Ga2GeS [I-42d], (110) surface
functional: r2SCAN
ionization potential (IP): 5.13 eV

TiTaO4 [Cmmm, no. 65], double counting: following, bands: r2scan, kelvin: 600, wavelength: 5000
functional: r2SCAN+DMFT at 600 K with no U on the anions, paramagnetic
lowest DMFT plasmon energy Ep (most conductive polarization or polarization average): 1.64 eV

MgTiSb2O8 [Cmm2, no. 35]
functional: DD-r2SCANH with spin-orbit coupling
DD-r²SCANH direct–fundamental gap difference Eg,dir − Eg: 0.03 eV

PbSnS2 [Pmc21]
functional: HSE06+D3
net magnetization: 0.00 μ_B/atom

ZrTi2 [C2/m, no. 12], start: r²SCAN
functional: G₀W₀@r2SCAN
G0W0 electron lifetime at 2 eV: 2.7 fs
electron IMFP at 2 eV (G0W0): 0.7 nm
τh at 2 eV (G₀W₀): 2.8 fs
inelastic scattering length of holes at 2 eV in the G0W0 approximation: 0.7 nm
electron IMFP at 5 eV (G0W0): 0.3 nm

Hf4C3 [C2/m], wavelength: 3000, thickness: 10
functional: r2SCAN, from the optical spectrum
plasma frequency of the Drude term: 3.92 eV

Ba8AgP5 [P21/m]
functional: r2SCAN+rVV10
E_form: -1.10 eV per atom

Li6Zn2In4Ga8Se12S5 [P3m1, no. 156]
functional: r2SCAN with independent particles and HSE06's gap, where absorption reaches 1 per μm
optical absorption edge taken at α = 1 μm⁻¹: 1.74 eV

Li7I8 [Cm, no. 8]
functional: G₀W₀@r2SCAN (with r2SCAN's spin-orbit coupling added)
smallest direct bandgap in single-shot GW (G₀W₀) with spin–orbit effects: 3.87 eV
lowest direct bandgap relative to the fundamental bandgap (one-shot GW with spin-orbit interaction): 0.38 eV

Ta2MoN3 [P-62m]
functional: r2SCAN
net magnetization: 0.00 μ_B/atom

LuTiO3 [Pnma, no. 62]
functional: r2SCAN+U
remark: without scattering by spins
κph,a (300 K, r2SCAN+U BTE): 5.06 W m-1 K-1
b-axis κL at 300 K from the phonon BTE with r2SCAN+U: 4.09 W m-1 K-1
lattice thermal conductivity along the c axis at 300 K (BTE, r2SCAN+U): 4.32 W m-1 K-1
lattice thermal conductivity along the most conductive direction at 300 K (BTE, r2SCAN+U): 5.06 W m-1 K-1
κl,avg (300 K, isotopically pure, BTE, r²SCAN+U): 4.51 W m-1 K-1

Fe2TiSi [Fm-3m, no. 225], temperature: 900, bands: hse06, carriers: holes, doping: 19
functional: perturbation theory (r2SCAN)
ε∞ (AMSET input): 25.5